| Crystal | Space group | Theory | Result |
|---|---|---|---|
| Ag2Zn2SiO5 | P-1 | r2SCAN | volume 13.8 Å³ per atom |
| CuAl2PN4(100) surface | Pnma | r2SCAN | γ_surf 1.86 J/m² |